DFT results

According to r2SCAN ΔSCF on r2SCAN+rVV10 geometries, a surface O atom (bonded to H and Si, and to Hf of the adsorbate; donating an H bond to O; 0.1 Å above the adsorbate-free surface's top heavy atom; one of 2 alike) beside intact adsorbed HfCl4 on (0001) face of low quartz (α-SiO2), terminated by geminal silanols at 9.7 per nm² (adsorbed at an areal density of 0.70/nm²) (remark: its lab check passed, but had no case like this) has an E_B(O 1s) (adsorbate-free surface E_vac = 0, calibrated to one experimental line) of 538.98 eV, a ΔBE(O 1s) vs. the substrate peak of 0.98 eV, an initial-state term of ΔE_B(O 1s) relative to the substrate line of 0.91 eV and a relaxation contribution to the O 1s chemical shift with respect to the substrate peak of 0.07 eV.
At the PBEsol ΔSCF on r2SCAN+rVV10 geometries level, a surface O atom (bonded to 3 Hf, and to Hf of the adsorbate; 1.5 Å below the adsorbate-free surface's top heavy atom) beside the adsorbed product of the step O-H* + O-Hf(NMe2)3* → (O)2Hf(NMe2)2* + HNMe2 (earlier: Hf(NMe2)4 binds at O-H and loses NMe2 as HNMe2) on HfO2(-111) (monoclinic, hydroxylated, 2.3 terminal OH nm⁻² + 2.3 bridging OH nm⁻²) (adsorbed at an areal density of 0.76/nm²) (remark: its lab check passed, but had no case like this; the product may have lower forms) shows an E_B(O 1s) (adsorbate-free surface E_vac = 0, calibrated to one experimental line) of 535.45 eV and a ΔBE(O 1s) vs. the substrate peak of 0.10 eV.
At the r2SCAN ΔSCF on r2SCAN+rVV10 geometries level, a surface O atom (bonded to H and 2 Al, and to Mg of the adsorbate; donating an H bond to O; 1.3 Å below the adsorbate-free surface's top heavy atom) beside intact adsorbed MgCp2 on amorphous Al2O3 with 7.2 OH per nm² (coverage 0.90 per nm²) (remark: its lab check passed, but had no case like this; one small patch, and a learned potential made the glass; the surface is metastable, as it has a lower form; partly dissociated, with a bond stretched by over 18%; a bond of the surface opens) shows an E_B(O 1s) (adsorbate-free surface E_vac = 0, calibrated to one experimental line) of 537.36 eV, a ΔBE(O 1s) vs. the substrate peak of 1.33 eV, an initial-state term of ΔE_B(O 1s) relative to the substrate line of 0.94 eV and a relaxation contribution to the O 1s chemical shift with respect to the substrate peak of 0.39 eV.
At the PBEsol ΔSCF on r2SCAN+rVV10 geometries level, a surface O atom (bonded to H, Zn, In and Ga; donating an H bond to O; 1.9 Å below the adsorbate-free surface's top heavy atom) beside reacted H2O (split into OH (on Ga and In) and H (on O)) on pristine surface of amorphous InGaZnO4 (adsorbed at an areal density of 0.86/nm²) (remark: its lab check passed, but had no case like this; one small patch, and a learned potential made the glass; other products may be lower) shows an E_B(O 1s) (adsorbate-free surface E_vac = 0, calibrated to one experimental line) of 537.45 eV and a ΔBE(O 1s) vs. the substrate peak of 1.37 eV.
At the RPBE ΔSCF on r2SCAN+rVV10 geometries level, an O atom (in ClMoO2; bonded to Mo) of the adsorbed product of the step MoO2Cl2 → MoO2Cl* + Cl* on Ru(0001) slab with an ordered (2×2) overlayer of O adatoms in threefold hcp positions (¼ monolayer) (adsorbed at an areal density of 0.99/nm²) (remark: its lab check passed, but had no case like this; the product may have lower forms) shows a BE(O 1s) relative to the Fermi edge with single-line experimental calibration of 529.69 eV.
According to PBEsol ΔSCF on r2SCAN geometries, an O atom (bonded to 2 Zr at 2.05 to 2.10 Å and 1 Hf at 2.10 Å; 2.9 Å from the defect's centre; 3.6 Å into the orthorhombic Hf0.5Zr0.5O2 from the electrode's outer plane that the polarization points away from) at an O vacancy (1.3 Å outside the electrode's outer plane that the polarization points away from) in a stack of orthorhombic Hf0.5Zr0.5O2 between TiN(111) electrodes with 5.6 more O per nm² (remark: atoms' shifts narrowly missed their lab check; one small model of the interface; the oxide has a head-to-head domain wall; the oxide's binding energies are probably too high) has an O 1s XPS peak position in binding energy (E_F = 0, calibrated to one measured peak) of 531.32 eV.